Simulation summary

Crystal; Space group; Functional; Average volume per atom [Å^3/atom]
Yb4SiSe3; Fmmm; PET-OMat-S (machine-learned potential); 22.8